Calculated properties

r2SCAN+rVV10 run on clean Cu(111), surface Cu atom (bonded to 9 Cu, and to As of the adsorbate; level with the adsorbate-free surface's top heavy atom; one of 3 alike) beside reacted AsCl3 (split into As (on Cu) and 3 × Cl (on Cu)), at a coverage of 1.14/nm² (remark: other products may be lower) finished: smallest bonded Cu–Cu distance = 2.44 Å, maximum bond distance r_max(Cu–Cu) = 2.64 Å, distance from surface Cu to the bonded As atom of the adsorbate = 2.30 Å